## Ca4Sc4AlZn15 [R3m]
r²SCAN results
a-axis lattice constant: 10.68 Å
lattice parameter c: 13.09 Å

## PuAl2 [Fd-3m]
GGA-PBEsol results
a-axis lattice constant: 7.659 Å
experiment: a = 7.84 Å (MgCu2 type, Pu-rich)

## In3Ga2P2Sb3 [Cm]
r²SCAN results
a-axis lattice constant: 7.502 Å
unit cell dimension b: 4.331 Å
lattice parameter c: 17.98 Å

## CoNi [P-6m2], Au incorporated on the Ni sublattice, doped with 12.5% gold
GGA-PBEsol results
a-axis lattice constant: 2.483 Å
lattice parameter c: 4.058 Å
avg. dopant–NN distance (12 neighbors): 2.539 Å
change in average atomic volume: 4.244 %

## karrooite (MgTi2O5) [Cmcm], Pd substituting for Ti, 1 in 12
HSE06 results
a-axis lattice constant: 3.736 Å
unit cell dimension b: 9.705 Å
lattice parameter c: 9.982 Å
avg. dopant–NN distance (6 neighbors): 1.982 Å
change in average atomic volume: 0.362 %

## ordered Ga0.5Al0.5Sb [C222]
r²SCAN results
a-axis lattice constant: 6.154 Å
unit cell dimension b: 18.48 Å
lattice parameter c: 6.156 Å

## antifluorite sodium selenide, As incorporated on the Se sublattice, substitution level 1/8
r²SCAN results
a-axis lattice constant: 6.792 Å
avg. dopant–NN distance (8 neighbors): 2.976 Å
change in average atomic volume: 1.122 %

## Al3P2As [P2_1], C incorporated on the P sublattice (site 2 of 2), substitution level 1/16
r²SCAN results
a-axis lattice constant: 3.869 Å
unit cell dimension b: 6.383 Å
lattice parameter c: 10.30 Å
avg. dopant–NN distance (4 neighbors): 2.005 Å
change in average atomic volume: -2.222 %

## CrWCN [P3m1], O incorporated on the N sublattice, substitution level 1/9
r²SCAN results
remark: doubtful: the cells may be in different spin or electronic states, so their differences needn't come from the stated change
a-axis lattice constant: 2.849 Å
lattice parameter c: 5.463 Å
avg. dopant–NN distance (6 neighbors): 2.245 Å
change in average atomic volume: 3.495 %

## Pt5Ni3 [P4/mmm], Cu incorporated on the Ni sublattice (site 2 of 2), doped with 16.7% copper
GGA-PBEsol results
a-axis lattice constant: 2.714 Å
lattice parameter c: 14.60 Å
avg. dopant–NN distance (12 neighbors): 2.647 Å
change in average atomic volume: 0.350 %

## BaMgAu [P-6m2]
r²SCAN results
a-axis lattice constant: 4.769 Å
lattice parameter c: 4.796 Å

## AgCu3Al12 [Fmmm], Mn incorporated on the Cu sublattice (next to 4 Ag and 8 Al), substitution level 1/6
r²SCAN results
a-axis lattice constant: 5.583 Å
unit cell dimension b: 5.598 Å
lattice parameter c: 30.91 Å
avg. dopant–NN distance (12 neighbors): 2.758 Å
change in average atomic volume: 0.525 %

## AuAs2OF11 [P1], middle impurity pair
r²SCAN+D3(BJ) results
a-axis lattice constant: 5.719 Å
unit cell dimension b: 8.553 Å
lattice parameter c: 8.742 Å
d_min(O–O): 2.909 Å

## Zr2V3Ir [P6_3/mmc], Hf incorporated on the Zr sublattice, doped with 25% hafnium
r²SCAN results
a-axis lattice constant: 5.180 Å
lattice parameter c: 8.474 Å
avg. dopant–NN distance (16 neighbors): 3.067 Å
change in average atomic volume: -0.560 %

## MoNiAl10 [R-3], Mn incorporated on the Ni sublattice, substitution level 1/4
r²SCAN results
a-axis lattice constant: 4.875 Å
lattice parameter c: 26.01 Å
avg. dopant–NN distance (12 neighbors): 2.717 Å
change in average atomic volume: -0.559 %

## Pb3CdSSe3 [P1]
r²SCAN results
a-axis lattice constant: 4.254 Å
unit cell dimension b: 7.334 Å
lattice parameter c: 7.385 Å